First-principles data

formula  symmetry  functional  heat of formation [eV/atom]
ScZr4TiSi4  P4/m, #83  DFT-r2SCAN  -0.9